Simulation summary

Ca2InSn in P21/m, #11 by r²SCAN → reflectance (450 nm) 48 %, reflectance (550 nm) 45 %, reflectance (633 nm) 49 %, reflectance (650 nm) 48 %
KMgAsO4·6H2O in Pmn21, #31 by r2SCAN+rVV10 → volume 10 Å³/atom
CrMnPtZn in F-43m, #216 by r²SCAN → formation energy -0.4 eV/atom
Hf2Ti3Si4 in P21/c, #14 by r²SCAN → mean interband ε2 from 800 to 2500 nm 28